First-principles data

* migration of Ti atoms through the bulk iridium lattice: r²SCAN (remark: this method missed its lab check) activation energy including any defect formation 4.43 eV
* EtSH adsorbed on GaN(0001), with H on three in four of the top Ga atoms, coverage 0.95 per nm², intact: r2SCAN+rVV10 (remark: the slab has an unscreened polarization field) shortest bond from adsorbate S to surface Ga 2.46 Å, largest change in S-H bond length on adsorption 0.016 Å